Calculated properties

r²SCAN run on In5Sb3Te3 [Pmm2] finished: highest phonon frequency at q = 0 for the cell used in the calculation = 186.1 cm^-1